First-principles data

strontium hafnium titanium oxide (Sr24Hf5TiO36) in P-3
functional: DFT-r2SCAN
theoretical bandgap energy: 3.69 eV

In5SnSb3Te in P1, interstitial Cd
functional: the study of a defect (r2SCAN+rVV10, against HSE06's band edges)
defect formation enthalpy at mid-gap EF under the growth conditions most favourable to the defect: 1.26 eV
interstitial formation energy at mid-gap (elemental reference): 1.10 eV

titanium copper nitride (Ti4CuN2) in R-3m, (10-17) facet
functional: DFT-r2SCAN
work function φ: 3.71 eV

Zr3Ge2 in P4/mbm
functional: DFT-r2SCAN
G: 86 GPa
E-modulus: 211 GPa

Cu8HfSn3S12 in P1, (001) surface
functional: DFT-r2SCAN
remark: may be polar
specific surface energy: 0.32 J/m²

intermetallic Ca2In in Pnma
functional: DFT-PBEsol
ρ: 3.50 g/cc
E_compound − E_competing phases: 3 meV per atom
DOS at the Fermi level: 0.77 per eV per atom

Tl-2234 (TBCCO-2234)
functional: r2SCAN+rVV10
K0: 113 GPa

Ni4Si in I4/m, (121) surface
functional: the study of adsorption in BEEF-vdW (on RPBE's structures)
standard deviation of the hydrogen adsorption energy over the BEEF-vdW ensemble: 0.08 eV
standard deviation of the sulfur adsorption energy over the BEEF-vdW ensemble: 0.18 eV
BEEF-vdW ensemble standard deviation of E_ads(H) − E_ads(S): 0.13 eV